Calculated properties

* wurtzite AlN (P63mc), Y on Al's site next to interstitial N, charge +2, C1 symmetry, local vibrational mode: the only one, mainly a stretch of N-N: DFT (r2SCAN) harmonic vibrational wavenumber 1760 cm^-1, harmonic LVM frequency (defect nitrogen as ¹⁵N instead of ¹⁴N) 1729 cm^-1, harmonic wavenumber ν̃ with one nitrogen-14 atom 1.20 Å from the defect's nitrogen replaced by nitrogen-15 1733 cm^-1
* sp²-bonded amorphous BN, reaction B-N + H2S → B-SH + H-N of one molecule with one B-N bond, one representative bond, d(B–N) = 1.51 Å, forming ∠B–N–B = 102° and 125°, attacked B bound to 3 N, leaving N to 3 B: PBE0-D3(BJ) on r2SCAN+rVV10 geometries (remark: the glass is a bond-switching model; the highest of 3 saddles; a higher saddle may lie on the way) calculated Γ-point band gap of the cell at the transition state 4.24 eV
* amorphous In-Zn oxide (In:Zn = 1:5), O atom (bonded to 1 In and 3 Zn; 3.93 Å from the defect) at an O vacancy holding one H (charge -1; as H on metal; the missing O was bonded to 2 In and 2 Zn; nearest metals Zn at 1.8 Å, Zn at 2.0 Å, In at 2.3 Å, In at 2.7 Å and Zn at 3.4 Å): LAK on r2SCAN geometries (remark: such values missed their lab check; a learned potential made the glass; it may ionize in a larger cell; metals trap two of the electrons, and in HSE06 such forms are almost never as stable as charge +1) oxygen-17 quadrupolar coupling C_Q 1.42 MHz
* amorphous mixed oxide of indium, gallium and zinc in the atomic proportions 3:2:1, O atom (bonded to 3 In and 1 Ga at 1.93 to 2.43 Å), defect-free, melt-quenched sample 7: r2SCAN with semicore states (remark: such values missed their lab check; a learned potential made the glass) oxygen-17 quadrupolar coupling C_Q -2.41 MHz
* a rearranged form of hydroxylated tetragonal SrTiO3(001), SrO-ended, with OH that bridge two Sr and lattice OH, after replacing 3.3 OH per nm² by Cl, 1.21 nm² cell: r2SCAN+rVV10 (remark: from a provisional projection) back-bond strength as mean ICOHP before modification, Sr–O bonds that stay intact at surface Sr bonding to 1 added Cl -0.72 eV, mean ICOHP of the intact Sr–O back bonds after modification, for surface Sr bonded to 1 added Cl -0.70 eV
* Cl on Al sites at the coincidence-matched interface of bilayer graphene with NiAl(110), 1.04 nm² per solute atom, 9:20 coincidence of surface unit cells, 30° in-plane rotation, strain in graphene of 0.8% and -1.2%: r2SCAN+rVV10 (remark: the same calculation in r2SCAN missed its lab check; an idealized interface, with no sites tried inside the graphene) effect of solute on work of separation, per solute atom, Rice-Wang (positive = cohesion-enhancing, negative = embrittling), NiAl-side fracture surface carrying the solute -0.48 eV, ΔW_sep/A, solute on the NiAl fracture surface -0.07 J m-2
* 4H-silicon carbide, vanadium replacing silicon neighboring an interstitial hydrogen atom, Si(k) site, total magnetization 1 μ_B (q = +1) and 2 μ_B (q = 0): hybrid DFT (HSE06) (remark: such energies were too low in their lab check) vertical emission energy for radiative capture of an electron by the defect in charge state +1 1.37 eV, E_abs for electron photoemission to the conduction band from q = 0 (vertical) 2.40 eV, Eem for hole capture at q = 0 (vertical, if radiative) 0.74 eV, vertical valence-band-to-defect transition energy, initial charge +1 1.77 eV
* H2 adsorbed on Si-terminated PtSi(011) (axes b < a < c) precovered with 5.1 CH3 per nm², 1.58 nm² cell: r2SCAN+rVV10//rev-vdW-DF2 (remark: the same calculation in rev-vdW-DF2 missed its lab check on clean surfaces; an adsorbed state may be short-lived) ΔΔE_ads vs. clean surface (positive = weaker binding) 0.01 eV
* reaction Ru(Me-amd)2(CO)2* → Ru(Me-amd)(CO)2* + Me-amd* on Ru(10-15) precovered with 5.9 Al per nm², 1.69 nm² cell, Me-amd: N,N'-dimethylacetamidinate: optB88-vdW//rev-vdW-DF2 (remark: the same calculation in rev-vdW-DF2 missed its lab check on clean surfaces' barriers; DFT didn't follow the whole path) activation energy from the adsorbed reactant 0.04 eV, Ea,app (from the gas-phase reactant) -4.21 eV
* dissociation of adsorbed TaI into adsorbed Ta and I on the Al-terminated Al₃Ta(110) surface precovered with 9.3 C per nm², slab area 1.4 × 10⁻¹⁴ cm² per cell: harmonic transition-state theory on rev-vdW-DF2 (remark: this method missed its lab check on clean surfaces' barriers; the surface itself rearranges; the layer rearranges into a lower form than its reference; the layer has a lower arrangement that the search missed; counts from the reactant's rearranged layer; the search may have missed a lower arrangement of the layer; may include a further rebuilding of the surface) log10 of the rate constant of the forward reaction in s⁻¹ at 200 °C 6.2, log10 of the rate constant of the forward reaction in s⁻¹ at 300 °C 7.3, log10 of the rate constant of the forward reaction in s⁻¹ at 400 °C 8.1
* Ge_Si near the a-SiO₂/a-InGaZnO₄ interface, 0.9 Å into the amorphous SiO2 from interface 2, at a site bonded to 4 O, Fermi level at the VBM of amorphous InGaZnO4, against Ge and Si: DFT (r2SCAN) (remark: one site in one model; not checked against measurements) formation energy of the defect with charge q = 0 3.53 eV
* NiAl (nickel monoaluminide) (Pm-3m), random distribution of S on the Al sublattice, concentration 24% on the aluminum sublattice, 11.8 per 100 sites overall: DFT (PBEsol) (remark: the lattice partly rebuilt itself on relaxing; not fully relaxed) typical nearest-neighbour S–S separation 3.16 angstrom, typical shortest S–Al distance for each S atom 2.51 angstrom, typical shortest S–Ni distance for each S atom 2.20 angstrom, typical nearest-neighbour Al–Al separation 2.76 angstrom, typical shortest Al–Ni distance for each Al atom 2.41 angstrom, typical nearest-neighbour Ni–Ni separation 2.66 angstrom
* bare wurtzite ZnO(10-10) surface, F atom (bonded to 2 Zn of the surface) of reacted HF (split into F (on Zn) and H (on O)), surface coverage 0.75 nm⁻²: HSE06 ΔSCF on r2SCAN+rVV10 geometries (remark: not checked against measurements; other products may be lower) ΔBE(F 1s) vs. F bonded to H in HF(g) -5.54 eV
* HBr on unterminated Si(111)-(2×2) adatom/rest-atom surface, undissociated, 0.65 molecules/nm²: r2SCAN+rVV10 (remark: at best metastable, as a reacted form is lower in r2SCAN+rVV10) total Bader charge summed over the adsorbate atoms, net of nuclear charge -0.38 e, vacuum level shift ΔE_vac due to adsorption 0.76 eV
* the gas-phase protolysis Cu(P(CH3)3)Cp + CH3OH → Cu(P(CH3)3)(CH3O) + CpH: ωB97M-V//ωB97X-D3(BJ) (remark: this method missed its lab check on activation energies; the saddle lies below the separated products) enthalpy of activation at 298 K (singlet pathway, from separated reactants) 61.2 kJ/mol
* bare W(110), surface W atom (bonded to 10 W, and to N of the adsorbate; 0.1 Å above the adsorbate-free surface's top heavy atom; one of 2 alike) beside intact adsorbed NH2, coverage 0.88 per nm²: PBEsol ΔSCF on r2SCAN+rVV10 geometries (remark: its lab check passed, but had no case like this; at best metastable, as a reacted form is lower) W 4f7/2 core-level binding energy (CLBE, Fermi-level reference, aligned to one measured peak) 31.30 eV, W 4f7/2 binding energy shift relative to the substrate peak -0.09 eV
* gaseous Co(CO)2(NO)(SMe2), name: dicarbonyl(dimethyl sulfide)(nitrosyl)cobalt: G0W0@ωB97X-D3(BJ)//ωB97X-D3(BJ) (remark: not checked against measurements; spin-contaminated) negative of the energy of occupied level 13 relative to vacuum, counted from the highest, degenerate levels grouped 13.6 eV, negative of the energy of occupied level 14 relative to vacuum, counted from the highest, degenerate levels grouped 14.1 eV, negative of the energy of occupied level 15 relative to vacuum, counted from the highest, degenerate levels grouped 14.4 eV, negative of the energy of occupied level 16 relative to vacuum, counted from the highest, degenerate levels grouped 14.6 eV, negative of the energy of occupied level 17 relative to vacuum, counted from the highest, degenerate levels grouped 14.8 eV, negative of the energy of occupied level 18 relative to vacuum, counted from the highest, degenerate levels grouped 14.9 eV
* ferroelectric Pca2_1 HfO₂(001) film sandwiched between Pt(111) electrodes under short-circuit conditions, 8 cation layers thick, fcc Pt strained to match the film, abrupt interfaces, single domain, polarization referenced to cubic fluorite: LDA on r2SCAN+rVV10 geometries (remark: the same calculation in HSE06 missed its lab check; the electrode is strained by up to 6.2%; an electrode reconstructed) hole Schottky barrier height with polarization pointing toward the interface 1.25 eV
* alpha-quartz silica, zirconium replacing silicon neighboring zirconium replacing silicon, charge -1, spin 1/2, about C1 symmetry, nucleus: Zr with 4 O at 1.97 to 1.99 Å, part of the defect and with the most spin: hybrid DFT (HSE06) (remark: hardly checked against measurements for such a metal; a lower, rearranged state exists; the orbital term is left out, and may be large; the isotropic part lacks core polarization) b(⁹¹Zr) (axial hf coupling, A∥ = a + 2b) -13.0 MHz
* RuSi (ruthenium monosilicide) (Pm-3m), interstitial rhodium atom: DFT (r2SCAN) (remark: not checked against measurements) heat of solution of Rh from bulk rhodium 7.00 eV
* amorphous mixed oxide of indium, gallium and zinc in the atomic proportions 1:1:4, O atom (bonded to 1 Ga and 3 Zn at 1.87 to 2.10 Å), defect-free, melt-quenched sample 5: LAK on r2SCAN geometries (remark: such values missed their lab check; a learned potential made the glass; the sign means little, as η is near 1) oxygen-17 quadrupolar coupling C_Q -1.74 MHz
* vacancy-compensated Gd-doped Pca2₁ HfO₂, Gd on 12.5% of cation sites and vacancies on 3.12% of O sites, (111) film biaxially strained by +2%, one Hf₂₈Gd₄O₆₂ SQS, P reversal in 32 f.u., lowest path found, path unconstrained: DFT-LDA (remark: not checked against measurements) ΔEsw (switching barrier) 36.0 meV per formula unit
* rutile titanium dioxide (P4₂/mnm), interstitial nitrogen atom: DFT (r2SCAN) d_min(N–O), q = +5 1.38 angstrom
* rutile tin dioxide, nitrogen replacing oxygen neighboring tantalum replacing tin, most stable geometry for each charge state: DFT (r2SCAN) (remark: the pair may not be bound; the supercell may bias an open shell's anisotropy; not checked against measurements) minimum principal component of the elastic dipole tensor, charge state +1, Fermi level at the valence band maximum (positive for expansion) -1.1 eV, intermediate principal value of the elastic dipole tensor (positive = expansive) for charge state +1, Fermi level at the VBM 1.2 eV, largest elastic dipole eigenvalue at charge +1, Fermi energy at the valence-band maximum (positive if the lattice expands) 2.2 eV